{"formula": "Sc3InHf2N6", "sg": "Pm, No. 6", "case": "neutral Sc-on-Hf antisite defect (Sc(Hf)) (site 1 of 2), pure-element reservoirs, 24-atom supercell", "xc": "PBEsol", "formation energy E_f [eV]": -0.48}
{"formula": "U2ReAl3", "sg": "P63/mmc, No. 194", "xc": "LDA (VWN)", "magnetic moment [μB/atom]": 0.55}
{"formula": "La5Rh2Au", "sg": "Fmmm, No. 69", "case": "Ru incorporated on the Rh sublattice (Ru(Rh)), on 1 of 8 sublattice sites", "xc": "PBEsol", "density of states within about 0.4 eV of the Fermi energy [states/eV per atom]": 1.071}
{"formula": "cubic Rb3Bi", "xc": "AM05", "formation energy per atom [eV atom⁻¹]": -0.42}
{"formula": "HfTaCN", "sg": "P3m1, No. 156", "case": "Si incorporated on the C sublattice (Si(C)), on 1 of 9 sublattice sites", "xc": "HSE06", "substitutional energy [eV]": 4.59}
{"formula": "Cr2HfVN4(11-20) surface", "sg": "R3m, No. 160", "case": "6.0 Å thin film", "xc": "PBEsol+DMFT", "maximum PM-phase persistent d-shell moment [μ_B]": 4.145, "largest equal-time local magnetic moment of any d shell [μ_B]": 4.255}
{"formula": "Ir3Si7", "sg": "Im-3m, No. 229", "case": "neutral Ir vacancy (V(Ir)), calculated in a cell of 40 atoms", "xc": "r2SCAN", "calculated HOMO-LUMO gap [eV]": 0.000}
{"formula": "epsilon-FeSi-type NiSi", "case": "Be incorporated on the Si sublattice (Be(Si)), on 1 of 16 sublattice sites", "xc": "HSE06", "remark": "doubtful: it includes the strain energy of another functional's geometry", "substitutional energy [eV]": -1.31}
{"formula": "ordered In0.875Ga0.125Se", "sg": "Cm, No. 8", "case": "free-standing 2D crystal, 1-layer slab", "xc": "rVV10", "CBM depth below vacuum [eV]": 4.73}
{"formula": "TiNiCu2", "case": "(010) surface slab, ca. 8 Å thick, in the ordered crystal's own setting, outermost Cu sites occupied by Pt", "xc": "PBEsol", "remark": "doubtful: the cells may differ in a second way, such as a distortion that only some of them made, so their differences needn't come from the stated change", "density of states within about 0.2 eV of the Fermi energy [states/eV per atom]": 0.743}
{"formula": "VPt2Ni", "sg": "F222, No. 22", "xc": "PBEsol", "volume per atom [Å3/atom]": 13.3}
{"formula": "Zr6Ru2Li3Zn", "sg": "I4mm, No. 107", "xc": "PET-OMAD-S (machine-learned potential)", "Voigt–Reuss–Hill shear modulus [GPa]": 34.32, "VRH Young's modulus [GPa]": 91.46, "highest zone-center phonon frequency of the computed cell [cm-1]": 403.5, "Zr3RuZn2–Zr3RuLi2 mixing energy (P4/mmm endmembers as reference) [meV per atom]": -17.45, "polycrystalline Poisson's ratio ν (Hill average)": 0.333, "longitudinal acoustic velocity (polycrystalline average) [km s⁻¹]": 4.564}